Simulation summary

Within PBE, monoclinic FeTm2Si2 (C2/m) is found to have a volume of 18.2 Å³ per atom.

hexagonal ReHf (P-6m2) was studied in PBE, where its volume equals 18.3 Å³ per atom.